Computed values

tetragonal NaK5O2Se (P4/mmm) | r²SCAN+SOC | spin-orbit-induced spin splitting in the valence band: 0.00 meV | valence-band spin-splitting coefficient α: 0.00 eV Å | spin-splitting energy ΔE (CB): 0.00 meV | spin-splitting coefficient α for conduction electrons: 0.00 eV Å
triclinic PdYF5 (P-1) | r²SCAN+SOC | spin-orbit-induced spin splitting in the valence band: 0.00 meV | valence-band spin-splitting coefficient α: 0.00 eV Å | spin-splitting energy ΔE (CB): 0.00 meV | spin-splitting coefficient α for conduction electrons: 0.00 eV Å